DFT results

Q: What does SevenNet-0 (machine-learned potential) give for neutral antisite Nb on the Mo sublattice (Nb_Mo) in Nb2VMo [Fm-3m] (32 atoms per supercell, pure elements as reference)?
A: The formation energy E_f is 0.5 eV.